DFT results

## RbAg2Br3 (Cmcm)
r2SCAN + spin-orbit coupling results
spin-splitting energy ΔE (VB): 0.00 meV
valence-band spin-splitting coefficient α: 0.00 eV Å
SOC-induced conduction-band spin splitting: 0.00 meV
conduction-band spin-splitting coefficient α: 0.00 eV Å

## AuScS2 (R3m)
r2SCAN + spin-orbit coupling results
spin-splitting energy ΔE (VB): 24 meV
valence-band spin-splitting coefficient α: 0.42 eV Å
SOC-induced conduction-band spin splitting: 2 meV
conduction-band spin-splitting coefficient α: 0.13 eV Å

## Fr2RbAsF6 (Fm-3m)
r2SCAN + spin-orbit coupling results
spin-splitting energy ΔE (VB): 0.00 meV
valence-band spin-splitting coefficient α: 0.00 eV Å
SOC-induced conduction-band spin splitting: 0.00 meV
conduction-band spin-splitting coefficient α: 0.00 eV Å

## C16H16CdO10S (C2)
r2SCAN + spin-orbit coupling results
spin-splitting energy ΔE (VB): 0.00 meV
SOC-induced conduction-band spin splitting: 0.00 meV